PET-MAD-S 1.6+D3(BJ) (machine-learned potential) run on BaCa2Sb2 in P-3m1 finished: ΔE_f = -1.30 eV per atom
HSE06 run on Zr2VMoGa2 in P-4m2 finished: bulk modulus B = 156 GPa